First-principles data

monoclinic Hf3Ta4NbC8 (No. 8), neutral point defect v_Ta (site 4 of 4), 48-atom cell, from the pure elements; MACE-MPA-0 (machine-learned potential); E_f 4.3 eV
rhombohedral Co3Pt3Ni (11-20) surface (No. 160), 6.6 Å film; MACE-MPA-0 (machine-learned potential); surface energy per unit area 2.1 J m-2
orthorhombic Cs2RbMnO4 (100) surface (No. 44), 15.7 Å film; r2SCAN+rVV10; ionization potential (IP) 3.1 eV
monoclinic Y3In3Se5S (No. 8); PET-OMat-S (machine-learned potential); mean atomic volume 29 Å3/atom
cubic Zn2VO4 (No. 227); PBEsol; mean atomic volume 11 Å3/atom
rhombohedral LaPdGaAl (No. 160); PBEsol; mean atomic volume 21 Å3/atom
La3Ir7Pd2 (C2/m), Pt substituting for Ir (6-fold site), 1 in 21; r²SCAN; length of lattice vector a 9.290 Å; lattice constant b 5.366 Å; c-axis lattice parameter 9.449 Å; average distance from the impurity site to the 6 nearest atoms 2.748 Å; relative change in mean atomic volume 0.143 %
Cr2Ti2NbN5 (I4mm), neutral Cr vacancy (site 2 of 2), 50-atom cell, from the pure elements; PBEsol (remark: not the ground state); E_f 0.7 eV